Calculated properties

| Formula | Symmetry | System | Theory | Result | measured |
|---|---|---|---|---|---|
| Ga₆P₅As | Cm, monoclinic | - | PET-OMAD-S (machine-learned potential) | lowest zone-center optical phonon frequency (negative if imaginary) 66.12 cm-1 | - |
| ilmenite-type MgGeO₃ | - | - | r2SCAN | lowest zone-center optical phonon frequency (negative if imaginary) 204.3 cm-1; average ε∞ 3.379; long-wavelength index of refraction (isotropic average) 1.838; linear birefringence (e-ray index minus o-ray index) -0.081 | MgGeO3 (phase not stated): refractive index 1.759 (at 589 nm, greatest principal value) |
| rhombohedral Bi | R3̄m, rhombohedral | -1.5% biaxial strain in the (0001) plane, other dimensions held | PBEsol | lowest zone-center optical phonon frequency (negative if imaginary) 68.33 cm-1 | - |
| HgZnSeTe | Pmm2 | - | PBEsol | lowest zone-center optical phonon frequency (negative if imaginary) 27.22 cm-1 | - |
| HfTaNbSi6 | P2 | - | MACE-MPA-0 (machine-learned potential) | lowest zone-center optical phonon frequency (negative if imaginary) 111.0 cm-1 | - |
| GaTe | - | 2D sheet | PBEsol | lowest zone-center optical phonon frequency (negative if imaginary) 43.09 cm-1 | - |
| ordered CdS₀.₅Te₀.₅ | P3m1, trigonal | - | PBE+D3 | lowest zone-center optical phonon frequency (negative if imaginary) 21.80 cm-1 | - |
| LiYZnP₂ | Pmmm, orthorhombic | - | PET-OMAD-S (machine-learned potential) | lowest zone-center optical phonon frequency (negative if imaginary) 73.19 cm-1 | - |
| InPb₂BiO₆ | Fm3̄m, cubic | - | SevenNet-l3i5 (machine-learned potential) | lowest zone-center optical phonon frequency (negative if imaginary) -212.5 cm-1 | - |
| antiperovskite Ti₃TlC | - | - | optB88-vdW | lowest zone-center optical phonon frequency (negative if imaginary) 139.2 cm-1 | - |
| Zn₂PCl | P3m1, trigonal | - | MACE-MPA-0+D3(BJ) (machine-learned potential) | lowest zone-center optical phonon frequency (negative if imaginary) -55.65 cm-1 | - |
| In₂Sn | Fm3̄m, cubic | - | PET-OMAD-S (machine-learned potential) | lowest zone-center optical phonon frequency (negative if imaginary) 86.20 cm-1 | - |